First-principles data

Ba2CdGe3 (space group C2/m, #12) by r²SCAN => lowest Grüneisen coefficient of Brillouin-zone-centre vibrations with frequencies exceeding 50 cm⁻¹ 0.40, Grüneisen parameter γ of the highest Γ-point mode 1.36, pressure coefficient of the highest zone-center phonon frequency 6.94 cm⁻¹ per GPa, highest zone-centre vibrational wavenumber excluding the longitudinal-optical (LO) shift 217 cm-1, pressure coefficient of the highest-frequency Raman mode 6.94 cm⁻¹ per GPa, bulk modulus under hydrostatic pressure 43 GPa
ThRu2Si2 (space group I4/mmm, #139) by r²SCAN => lowest Grüneisen coefficient of Brillouin-zone-centre vibrations with frequencies exceeding 50 cm⁻¹ 0.90, Grüneisen parameter γ of the highest Γ-point mode 1.24, pressure coefficient of the highest zone-center phonon frequency 2.77 cm⁻¹ per GPa, highest zone-centre vibrational wavenumber excluding the longitudinal-optical (LO) shift 386 cm-1, pressure coefficient of the highest-frequency Raman mode 2.77 cm⁻¹ per GPa, bulk modulus under hydrostatic pressure 172 GPa